Computed values

Formula & System & Functional & Remark & Result \\
\hline
an O vacancy with added S near the interface of amorphous La2O3 on amorphous SiO2 & 0.5 Å into the amorphous La2O3 from interface 1 & hybrid DFT (HSE06) & one site in one model; not checked against measurements & binding energy (positive if bound) relative to a free S atom (charge +1 before and after) 3.87 eV; binding energy (positive if bound) relative to a free S atom (charge 0 before and after) 5.08 eV; binding energy (positive if bound) relative to a free S atom (Fermi level at mid-gap of amorphous La2O3) 5.08 eV \\
near-interfacial V_O defect with one S atom added, a-SiO$_{2}$ on a-InGaZnO$_{4}$ & 5.6 Å from interface 1 on the amorphous SiO$_{2}$ side & hybrid DFT (HSE06) & one site in one model; a lower state of another sort isn't counted; includes a wider rearrangement of the stack; not checked against measurements & binding energy (positive if bound) relative to a free S atom (charge +2 before and after) 1.22 eV; binding energy (positive if bound) relative to a free S atom (Fermi level at the VBM of amorphous InGaZnO4) 1.22 eV \\